Computed values

| Formula | System | Functional | Remark | Result |
|---|---|---|---|---|
| gas-phase dissociative electron attachment e⁻ + n-C3F7I → CF2ICF2⁻ (as loosely held pieces) + CF3 | parent molecule: heptafluoro-1-iodopropane | r2SCAN-D4//ωB97X-D3(BJ) | not checked against measurements | 0 K thermochemical limit for the reaction 0.61 eV |
| gas-phase dissociative ionization e⁻ + SiH3(CH2SiMe3) → SiH2(CH2SiMe3)⁺ (rearranged) + H + 2 e⁻ | - | B2GP-PLYP-D3(BJ)//ωB97X-D3(BJ) | not checked against measurements | 0 K thermochemical limit for the reaction 9.89 eV |
| wurtzite GaN | interstitial titanium atom (Ti_i), charge +2, spin 1, about C3v symmetry, nucleus: Ga with 4 N at 1.94 to 1.97 Å, 4.08 Å from the atom with the most spin, mean of 3 alike | HSE | the isotropic part lacks core polarization | ⁶⁹Ga isotropic hyperfine coupling -6.26 MHz; dipolar hyperfine coupling T(⁶⁹Ga) (A∥ = A_iso + 2T) -0.39 MHz |
| HfO2 in the tetragonal P42/nmc phase with 12.5% titanium substitution on the cation sublattice | 0% biaxial strain relative to the polar phase's (001) plane, lowest-energy orientation for this phase, one Hf28Ti4O64 SQS cell | r2SCAN+rVV10 | the tetragonal cell is distorted, and is tetragonal only on average | V per cation 32.78 Å3; average biaxial film stress σf (compressive negative) -2.5 GPa |